Calculated properties

Compound, Symmetry, Case, Theory, Remark, Result
MoP, P-6m2, -, DFT (PBE), -, density of states N(E) averaged over approximately EF ± 0.2 eV 0.383 states/eV per atom; average Fermi velocity 6.297 10⁵ m/s
WSiC2, P3m1, +0.5% uniaxial strain along [11-20], DFT (LDA), -, density of states N(E) averaged over approximately EF ± 0.2 eV 0.337 states/eV per atom
ordered Hf0.5Ti0.5Ge, Pmma, -, DFT (LDA), -, density of states N(E) averaged over approximately EF ± 0.2 eV 0.487 states/eV per atom
CoIrRuW, Pmmm, under uniaxial strain of +0.75% in the [100] direction, optB88-vdW, -, density of states N(E) averaged over approximately EF ± 0.2 eV 0.542 states/eV per atom; average Fermi velocity 4.641 10⁵ m/s; E_strained − E_unstrained 0.862 meV atom⁻¹; applied uniaxial stress (σ > 0 for tension) 2.502 GPa
SbGaSe2Te, -, 2D sheet, DFT (PBEsol), -, density of states N(E) averaged over approximately EF ± 0.2 eV 0.313 states/eV per atom
CoBiO3, P4mm, at p = 5 GPa, DFT (PBEsol), doubtful, density of states N(E) averaged over approximately EF ± 0.2 eV 0.504 states/eV per atom
Ta3Hf2C5, R-3m, biaxially strained by +2% in the (0001) plane, DFT (PBEsol), -, density of states N(E) averaged over approximately EF ± 0.2 eV 0.286 states/eV per atom; E_strained − E_unstrained 17.07 meV atom⁻¹; mean in-plane normal stress in the tension-positive convention 11.68 GPa
CoTi2ZrSi4, Pmm2, -, DFT (PBEsol), -, density of states N(E) averaged over approximately EF ± 0.2 eV 0.548 states/eV per atom
HgCuO2, P3m1, -, DFT (r2SCAN), -, density of states N(E) averaged over approximately EF ± 0.2 eV 0.775 states/eV per atom; average Fermi velocity 1.945 10⁵ m/s
Ti3TaSi4, Pmmm, biaxially strained by +0.8% in the (001) plane, DFT (r2SCAN), -, density of states N(E) averaged over approximately EF ± 0.2 eV 0.568 states/eV per atom; E_strained − E_unstrained 0.879 meV atom⁻¹; mean in-plane normal stress in the tension-positive convention 1.381 GPa
W3Ag, P2/m, -0.5% biaxial strain in the (001) plane, DFT (PBE), -, density of states N(E) averaged over approximately EF ± 0.2 eV 0.644 states/eV per atom; E_strained − E_unstrained 0.824 meV atom⁻¹; mean in-plane normal stress in the tension-positive convention -1.590 GPa
CoPt2Ni, Cmmm, +1% biaxial strain in the (010) plane, DFT (PBEsol), -, density of states N(E) averaged over approximately EF ± 0.2 eV 1.226 states/eV per atom; average Fermi velocity 3.013 10⁵ m/s; spin polarisation near the Fermi level -62.76 %; max. atomic spin moment ms 1.996 Bohr magnetons; E_strained − E_unstrained 2.401 meV atom⁻¹; mean in-plane normal stress in the tension-positive convention 3.306 GPa
NiCuCo2, Cmmm, -, revTPSS, -, density of states N(E) averaged over approximately EF ± 0.2 eV 0.982 states/eV per atom; average Fermi velocity 2.901 10⁵ m/s; spin polarisation near the Fermi level -67.78 %; max. atomic spin moment ms 1.694 Bohr magnetons
CePdGa6, P4/mmm, -2% biaxial strain in the (100) plane, DFT (PBEsol), "doubtful: the average over energy may be far from the value at the Fermi level itself, and can even change the other way", density of states N(E) averaged over approximately EF ± 0.2 eV 0.806 states/eV per atom
NbSnPb2O6, P4/mmm, -, DFT (PBEsol), -, density of states N(E) averaged over approximately EF ± 0.2 eV 0.487 states/eV per atom
alpha-Sn, -, -, WC, -, density of states N(E) averaged over approximately EF ± 0.2 eV 0.070 states/eV per atom
HfSeTe, -, "2D sheet, at the lattice parameters of MoSeTe", DFT (LDA), -, density of states N(E) averaged over approximately EF ± 0.2 eV 0.409 states/eV per atom
Al3Co, Pm-3m, "under uniaxial strain of +3% in the [111] direction, other dimensions fixed", DFT (PBEsol), -, density of states N(E) averaged over approximately EF ± 0.2 eV 0.392 states/eV per atom; average Fermi velocity 5.351 10⁵ m/s; E_strained − E_unstrained 7.695 meV atom⁻¹
rock-salt NbC, Fm-3m, at 4.5 GPa, DFT (r2SCAN), -, density of states N(E) averaged over approximately EF ± 0.2 eV 0.347 states/eV per atom; average Fermi velocity 8.550 10⁵ m/s
Ge4Si3C, Cm, biaxially strained by -2.4% in the (001) plane, DFT (PBEsol), -, density of states N(E) averaged over approximately EF ± 0.2 eV 0.129 states/eV per atom; E_strained − E_unstrained 12.02 meV atom⁻¹; mean in-plane normal stress in the tension-positive convention -4.280 GPa
NbTa2N3, P-6, -, revTPSS, "doubtful: the average over energy may be far from the value at the Fermi level itself, and can even change the other way", density of states N(E) averaged over approximately EF ± 0.2 eV 0.102 states/eV per atom
GaNi2Cu, Fm-3m, -, DFT (LDA), -, density of states N(E) averaged over approximately EF ± 0.2 eV 0.581 states/eV per atom; average Fermi velocity 4.921 10⁵ m/s
SnIn3Au4, Pmm2, biaxially strained by +3% in the (010) plane, DFT (PBEsol), "doubtful: the k-mesh, or the interpolation on it, may be too coarse", density of states N(E) averaged over approximately EF ± 0.2 eV 0.322 states/eV per atom
Pt7Ag, Fm-3m, -, DFT (PBE), doubtful, density of states N(E) averaged over approximately EF ± 0.2 eV 1.246 states/eV per atom